DFT results

crystal  space group  case  method  E$_{vac}$ − E$_{F}$ [eV]
α-BaAl$_{2}$Ge$_{2}$(001) slab  -  -  DFT (r2SCAN)  2.91
Hf$_{3}$SnN$_{2}$(10$\bar{1}$2) slab  P6$_{3}$/mmc, no. 194  -  DFT (r2SCAN)  3.57
Rh$_{2}$WO$_{6}$(10$\bar{1}$2) slab  P$\bar{3}$1m, no. 162  -  DFT (PBEsol)  5.50
KSc$_{2}$NbS$_{4}$(100) slab  P2/c, no. 13  -  DFT (r2SCAN)  2.32
CsPt$_{3}$Ga$_{4}$(001) slab  P4/mmm, no. 123  -  r²SCAN+rVV10  1.62
Sm$_{2}$Pt$_{3}$Ge$_{5}$(021) slab  Ibam, no. 72  -  DFT (r2SCAN)  4.24
Li$_{2}$Hf$_{6}$Os$_{5}$Cu$_{2}$Sb$_{6}$(100) slab  C2, no. 5  -  DFT (r2SCAN)  3.76
Nb5NiGe3  P63/mcm  (11-22) surface  DFT (r2SCAN)  4.25